Computed values

Compound & System & Method & Remark & Result \\
\hline
F/Si(100)-(2×1) (1 ML, one F per dimer atom) & C atom (bonded to 3 H and Al; one of 2 alike) of intact adsorbed AlMe2Cl, adsorbed at an areal density of 0.85/nm² & r2SCAN+rVV10 & at best metastable, as a reacted form is lower & length of the C–H bond 1.09 angstrom; length of the C–Al bond 1.93 angstrom; height along the surface normal, measured from the adsorbate-free slab's topmost heavy atom 2.8 angstrom \\
hydroxylated (-111) surface of monoclinic HfO$_2$ with 2.3 terminal and 2.3 bridging OH groups per nm² & C atom (in C8H19HfO3; bonded to 3 H and C; one of 6 alike) of the adsorbed product of the step O-Hf(OtBu)3* + H2O → O-Hf(OH)(OtBu)2* + tBuOH (earlier: Hf(OtBu)4 binds at O-H and loses OtBu as tBuOH), adsorbed at an areal density of 0.76/nm² & r2SCAN+rVV10 & the product may have lower forms & length of the C–H bond 1.09 angstrom; internuclear distance of the carbon-carbon bond 1.53 angstrom; height along the surface normal, measured from the adsorbate-free slab's topmost heavy atom 4.6 angstrom \\
pristine β-Si$_3$N$_4$(0001) & C atom (in C8H12Pt; bonded to H, 2 C and Pt) of reacted Pt(MeCp)Me3 (split into C9H15Pt (on N and Si) and H (on N)), adsorbed at an areal density of 0.67/nm² & r2SCAN+rVV10 & the surface is metastable, as it has a lower form; other products may be lower & length of the C–H bond 1.09 angstrom; minimum C–C bond length 1.46 angstrom; longest C–C bond length 1.52 angstrom; length of the C–Pt bond 2.21 angstrom; height along the surface normal, measured from the adsorbate-free slab's topmost heavy atom 2.4 angstrom \\